| Crystal | Case | Theory | Remark | ICOHP prior to modification, averaged over the intact Ag–Ag back bonds of a lifted surface Ag that ends up bound to 4 added Cl [eV] | ⟨ICOHP⟩ of intact backbonds to Ag after modification (lifted surface Ag bound to 4 added Cl) [eV] |
|---|---|---|---|---|---|
| Ag(111) slab, initially bare, with Cl surface coverage of 13.9 atoms per square nanometre | 0.86 nm² cell | r²SCAN+rVV10 | a rebuilt layer, which a real surface needn't reach; from a provisional projection | -0.67 | -0.30 |